## tetragonal magnesium aluminum oxide Mg₅Al₁₆O₃ (space group I4/mmm, No. 139)
r2SCAN results
formation energy: -0.67 eV per atom

## BaCa2LaIr (space group P4/mmm)
r2SCAN results
volume per atom: 40.5 Å³ per atom

## tetragonal indium tungsten nitride In₂WN₄ (space group I4̄2d, No. 122)
r2SCAN+rVV10 results
formation energy: -0.21 eV per atom

## rhombohedral magnesium titanium tantalum nitride Mg₄Ti₃TaN₈ (space group R3̄m, No. 166)
r2SCAN results
volume per atom: 9.9 Å³ per atom

## monoclinic scandium hafnium nitride Sc₃HfN₄ (space group C2/m, No. 12)
r2SCAN results
current spin polarization (I_maj − I_min)/(I_maj + I_min): 0.00 %
ω_p,min over all directions: 4.42 eV
largest plasma energy ħω_p along any direction: 4.98 eV
ρλ product: 17.7 10⁻¹⁶ Ω m²
ρ × λ (best axis): 16.3 10⁻¹⁶ Ω m²
ρ_0λ along the worst transport axis: 20.8 10⁻¹⁶ Ω m²

## tetragonal cadmium beryllium selenide CdBeSe₂ (space group I4̄2d, No. 122), carriers: holes
a thermal average over PBEsol's bands (fitted to HSE06's, with spin-orbit coupling) results
hole transport effective mass m*_σ from HSE06 bands: 0.726 m0

## Pb2Al2O5 (space group Pbcn)
HSE06 results
calculated smallest direct band-gap energy E_g,dir: 4.30 eV
density: 6.37 g cm⁻³
E_hull (compound itself excluded from the hull): 39 meV/atom
experimental value: Pb2Al2O5 (cubic): density 6650 kg/m³

## tetragonal Pt₅SbSi (space group P4/mmm, No. 123)
r2SCAN results
spectral width of the hyperbolic region: 0.00 eV
CIELAB chroma: 1
L* value: 81
a* (+ red, − green): 0.00
CIELAB b*: -1
minimum ħω_p over polarizations: 3.39 eV

## monoclinic potassium sodium gallium oxide K₃NaGa₄O₈ (space group P2₁, No. 4)
r2SCAN results
net magnetic moment μ: 0.00 μB per atom

## monoclinic manganese titanium nitride MnTiN₂ (space group P2/c, No. 13)
r2SCAN results
bulk modulus B: 194 GPa

## TiSn7O16 (space group Cmmm), temperature: 300
HSE06 results
κ_L along the highest-κ_L direction (BTE, HSE06, 300 K): 26.48 W/m·K
average lattice thermal conductivity without isotope scattering at 300 K from the Boltzmann transport equation using HSE06: 25.38 W/m·K
fraction of the scattering of heat-carrying phonons arising from four-phonon (4ph) processes in an HSE06 Boltzmann transport calculation at 300 K: 3.8 %
phonon mean free path at which the normalized cumulative κ_L reaches 0.5 (BTE with HSE06, T = 300 K): 74.7 nm
κ_lat (a axis, 300 K, HSE06 BTE): 24.79 W/m·K
lattice contribution to the thermal conductivity along b at 300 K (Boltzmann transport, HSE06 hybrid functional): 22.59 W/m·K

## GeAsTe3 (space group P21/m)
Eliashberg theory (on r2SCAN's linear response, with PBEsol's spin-orbit correction) results
clean-limit coherence length (r2SCAN, with any SOC correction): 56 nm
λ⟨ω²⟩ (r2SCAN, with any SOC correction): 83 meV²
logarithmic average phonon frequency ω_log: 6.6 meV

## trigonal CrS₃Si (space group P3̄1m, No. 162)
r2SCAN+rVV10 results
largest local moment: 2.76 μ_B
saturation magnetization: 0.00 T
energy of the lowest non-ferromagnetic order relative to the ferromagnetic state: -40 meV per magnetic atom

## monoclinic HN₈Ni₂Sc₈ (space group C2/m, No. 12)
r2SCAN results
E: 340 GPa

## cubic magnesium indium sulfide MgInS₂ (space group Fd3̄m, No. 227)
r2SCAN results
net magnetic moment μ: 0.00 μB per atom

## orthorhombic Ni₂Pt intermetallic (space group Immm, No. 71), (031) slab
r2SCAN results
workfunction: 4.93 eV